r2SCAN on r2SCAN+rVV10 geometries predicts that a C atom (in C11H24N3Zr; bonded to 3 H and N; one of 6 alike) of reacted ZrCp(NMe2)3 (turned into C11H24N3Zr (with H from the slab, on O)) on α-cristobalite SiO2(101) with 4.9 Q³ silanols/nm² (coverage = 0.61/nm2) (remark: other products may be lower) has a Bader charge of C (ground state) of 0.35 e, a Bader charge of C (with the core hole, counting its charge) of -0.79 e, an adsorbate's gain of Bader electrons with the core hole (which overstates the charge transfer) of 0.06 and a range of the initial-state C 1s shifts over the like atoms (highest less lowest) of 0.67 eV.